Relaxed structures from a DFT study of the aqueous cleavage of the Si-O bond of Si(OH)3-OB(OH)2 (a cluster model of borosilicate glass) by two HF; 3 further explicit waters, its parts already together

They can include metastable forms and fragments. Learned potentials proposed many of the starting structures.

The reactants' complex (1 B, 2 F, 13 H, 9 O and 1 Si atoms, singlet), relaxed in B3LYP-D4 in a continuum of water:
26
pbc="F F F"
O -0.456 -3.219 -2.458
B 0.18 -2.157 -1.86
O 0.647 -1.185 -2.69
O 0.307 -2.139 -0.491
Si 0.756 -1.355 0.861
O -0.535 -0.468 1.36
O 2.093 -0.46 0.646
O 1.168 -2.402 2.04
F 0.082 3.457 1.147
F 1.752 0.908 -1.537
O -0.2 1.773 2.806
O -0.187 2.233 -1.135
O -2.09 0.446 -0.672
H -0.764 -3.878 -1.819
H 1.091 -0.415 -2.254
H -0.31 0.907 2.326
H 2.084 0.128 -0.155
H 0.484 -2.97 2.425
H -1.177 -0.176 0.664
H -0.022 2.721 1.897
H -0.944 1.586 -1
H -2.971 0.801 -0.467
H -2.225 -0.19 -1.394
H 0.598 1.678 3.353
H 0.715 1.647 -1.318
H -0.075 2.729 -0.275

The products' complex (1 B, 2 F, 13 H, 9 O and 1 Si atoms, singlet), relaxed in B3LYP-D4 in a continuum of water:
26
pbc="F F F"
O -0.975 3.097 -0.969
B -1.022 2.206 0.067
O -2.239 1.791 0.558
O 0.132 1.702 0.608
Si 0.422 -0.84 -1.727
O 1.573 0.119 -1.084
O -0.706 -0.017 -2.558
O -0.334 -1.79 -0.657
F 1.253 -1.812 -2.697
F 0.009 0.046 2.678
O -2.577 -1.013 0.421
O 3.33 -1.201 0.724
O 0.964 -1.94 1.789
H -0.073 3.332 -1.234
H -2.995 2.223 0.129
H 1.895 -1.715 1.516
H -0.457 0.759 -3.083
H -1.228 -1.503 -0.28
H 0.491 -2.054 0.931
H 0.008 1.11 1.391
H 3.861 -0.574 1.239
H 1.223 0.805 -0.463
H 0.442 -0.852 2.3
H -3.353 -1.184 -0.135
H 2.886 -0.659 0.038
H -2.527 -0.035 0.5

The reactants' complex (1 B, 2 F, 13 H, 9 O and 1 Si atoms, singlet), relaxed in B3LYP-D4 in a continuum of water:
26
pbc="F F F"
O -0.673 2.159 1.451
B -1.263 1.243 0.606
O -2.518 0.787 0.873
O -0.514 0.863 -0.475
Si 0 -0.387 -1.385
O -1.103 -0.849 -2.491
O 0.274 -1.668 -0.387
O 1.306 0.072 -2.226
F -3.29 -1.312 -0.754
F 1.739 -1.038 1.747
O -1.982 -3.02 0.267
O 1.983 1.328 1.641
O 3.016 1.699 -0.873
H -1.219 2.401 2.215
H -2.85 0.107 0.251
H -1.073 -2.645 0.119
H 0.833 -1.507 0.413
H 1.966 0.66 -1.782
H -1.993 -1.058 -2.149
H -2.773 -2.099 -0.271
H 1.85 0.016 1.713
H 3.949 1.433 -0.925
H 2.997 2.615 -1.196
H -2.107 -3.049 1.23
H 1.079 1.719 1.635
H 2.369 1.53 0.752

An intermediate (1 B, 2 F, 13 H, 9 O and 1 Si atoms, singlet), relaxed in B3LYP-D4 in a continuum of water:
26
pbc="F F F"
O 1.814 1.821 -1.164
B 1.147 0.721 -1.656
O 1.047 0.541 -3.01
O 0.619 -0.148 -0.734
Si -0.544 -1.47 -0.844
O -1.772 -0.37 -0.421
O 0.273 -2.297 0.368
O -0.166 -1.731 -2.455
F -1.743 -2.718 -0.904
F -1.839 2.047 -0.443
O 1.111 0.784 1.636
O -0.557 2.71 1.863
O 0.455 -1.318 2.927
H 2.178 2.381 -1.866
H 0.587 -0.312 -3.179
H -2.66 -0.754 -0.357
H -0.108 -3.174 0.528
H -0.701 -2.405 -2.899
H 0.937 0.417 0.698
H -1.791 1.033 -0.443
H 0.457 1.568 1.773
H 0.869 0.019 2.275
H -0.123 3.576 1.793
H -1.075 2.607 1.034
H 1.183 -1.733 3.416
H 0.402 -1.799 2.065

An intermediate (1 B, 2 F, 13 H, 9 O and 1 Si atoms, singlet), relaxed in B3LYP-D4 in a continuum of water:
26
pbc="F F F"
O 1.986 1.715 -1.702
B 1.346 0.514 -1.77
O 0.878 -0.006 -2.931
O 1.199 -0.183 -0.563
Si 0.057 -1.653 -0.039
O -1.115 -0.497 0.24
O 1.213 -1.932 1.11
O 0.249 -2.207 -1.596
F -0.934 -2.931 0.435
F -1.267 1.84 -0.351
O 2.163 1.089 1.392
O -3.518 -1.18 1.158
O 0.517 3.215 1.232
H 2.086 2.144 -2.565
H 0.527 -0.911 -2.768
H -2.004 -0.81 0.575
H 0.998 -2.653 1.721
H -0.264 -2.998 -1.819
H 1.612 0.318 0.256
H -1.184 0.859 -0.107
H 1.584 1.898 1.445
H 2.016 0.603 2.218
H -3.86 -2.009 0.785
H -4.175 -0.51 0.911
H -0.182 2.8 0.684
H 0.07 3.486 2.049

An intermediate (1 B, 2 F, 13 H, 9 O and 1 Si atoms, singlet), relaxed in B3LYP-D4 in a continuum of water:
26
pbc="F F F"
O 0.581 -0.404 4.066
B 1.324 0.086 3.019
O 2.413 0.879 3.275
O 0.913 -0.265 1.76
Si 1.327 0.042 0.185
O -0.088 -1.053 -0.292
O 2.282 -1.008 -0.672
O 0.547 1.319 -0.565
F -3.455 1.029 -1.096
F 2.67 1.04 0.603
O -2.395 -0.595 0.805
O -0.625 -1.428 -2.893
O -1.442 1.163 -2.365
H 0.917 -0.126 4.931
H 2.833 1.157 2.44
H -0.985 -0.868 0.147
H 3.216 -0.755 -0.711
H 1.025 2.161 -0.536
H -0.247 -1.229 -1.26
H -2.867 0.024 0.202
H -1.245 -2.149 -3.091
H -2.576 1.095 -1.672
H -0.71 1.294 -1.703
H -2.291 -0.113 1.64
H -1.257 0.266 -2.729
H 0.131 -1.564 -3.488
